{"formula": "the Σ73 (1 1 12)[1-10] symmetric tilt grain boundary in bcc Mo", "xc": "GGA-PBEsol", "remark": "not checked against measurements; may depend on the cell's size", "interfacial work of separation [J m⁻²]": 5.59}
{"formula": "the Σ39 (752)[-111] symmetric tilt grain boundary in diamond-cubic Si", "xc": "HSE", "remark": "not checked against measurements", "interfacial work of separation [J m⁻²]": 2.77}
{"formula": "Σ9 (7 7 10)/(-1 -1 14)[1-10] asymmetric tilt grain boundary in bcc W", "xc": "r²SCAN", "remark": "not checked against measurements", "interfacial work of separation [J m⁻²]": 5.13}
{"formula": "the Σ33 (554)[1-10] symmetric tilt grain boundary in fcc Cu", "xc": "r²SCAN", "remark": "not checked against measurements; the work of separation may be too high; may not be converged; may depend on the cell's size", "interfacial work of separation [J m⁻²]": 2.78}
{"formula": "Σ93 (825)[11-2] symmetric tilt grain boundary in fcc Al", "xc": "GGA-PBEsol", "remark": "not checked against measurements", "interfacial work of separation [J m⁻²]": 1.81}
{"formula": "CsCl-type IrAl Σ17 (334)[1-10] STGB", "xc": "GGA-PBEsol", "remark": "not checked against measurements", "interfacial work of separation [J m⁻²]": 3.67}
{"formula": "fcc Rh(111)/F/fcc Rh(111) junction with 12.4 F atoms per nm²", "case": "stack order from bottom to top, close-packed directions parallel, twin-related electrodes", "xc": "RPBE", "remark": "the same calculation in r2SCAN missed its lab check; an idealized interface", "minimum work of separation [J m⁻²]": 0.70}
{"formula": "(116)[1-10] symmetric tilt boundary of C11b-MoSi2", "xc": "RPBE", "remark": "not checked against measurements", "interfacial work of separation [J m⁻²]": 3.43}
{"formula": "fcc Ir(111)/Si/fcc Ir(111) junction with 3.5 Si atoms per nm²", "case": "layers listed bottom to top, parallel close-packed rows, the two electrodes aligned", "xc": "r²SCAN", "remark": "this method missed its lab check; an idealized interface; the parted faces rebuild", "minimum work of separation [J m⁻²]": 4.58}
{"formula": "hcp-Ru symmetric tilt GB, GB plane (30-31), tilt axis [1-210]", "xc": "GGA-PBEsol", "remark": "not checked against measurements; a lower structure may exist; may depend on the cell's size", "interfacial work of separation [J m⁻²]": 5.18}
{"formula": "the Si-terminated fluorite CoSi2(111) / 3.3 C atoms per nm² / Si-terminated fluorite CoSi2(111) junction", "case": "listed from the bottom up, close-packed rows parallel, the two leads aligned", "xc": "GGA-PBEsol", "remark": "the same calculation in r2SCAN missed its lab check; an idealized interface; a lower structure may exist", "minimum work of separation [J m⁻²]": 3.35}
{"formula": "the Σ83 (735)[11-2] symmetric tilt grain boundary in rock-salt TiN", "xc": "GGA-PBEsol", "remark": "not checked against measurements", "interfacial work of separation [J m⁻²]": 3.27}
{"formula": "the hcp Ru(0001) / 7.3 F atoms per nm² / CsCl-type NiAl(110) junction", "case": "listed from the bottom up, matched at 13:7 surface cells, strained by up to 1.1%, close-packed rows parallel", "xc": "GGA-PBEsol", "remark": "the same calculation in r2SCAN missed its lab check; an idealized interface; the parted faces rebuild; a lower structure may exist", "minimum work of separation [J m⁻²]": 2.21}
{"formula": "O-decorated C54 TiSi2(001)/C54 TiSi2(001) interface (15.3 O atoms nm⁻²)", "case": "stack reads bottom to top, no relative rotation of close-packed rows, lattice constants a < b < c", "xc": "GGA-PBEsol", "remark": "the same calculation in r2SCAN missed its lab check; an idealized interface; the parted faces rebuild; a lower structure may exist", "minimum work of separation [J m⁻²]": 1.19}
{"formula": "Σ21 (4-21)[11-2] symmetric tilt grain boundary in bcc Ta", "xc": "GGA-PBEsol", "remark": "not checked against measurements", "interfacial work of separation [J m⁻²]": 4.34}